First-principles data

| crystal | case | functional | remark | E(+6/+4) − E_V, with E_V of amorphous In₂O₃ [eV] |
|---|---|---|---|---|
| C on O's site near the interface of amorphous HfO2 on amorphous In2O3 | 6.4 Å into the amorphous In2O3 from interface 1 | HISS | one site in one model; one charge is only metastable; the glass itself may hold the carrier; includes a wider rearrangement of the stack; a lower state of another sort isn't counted; an unsure charge correction; the same calculation in HSE06 missed its lab check | 3.30 |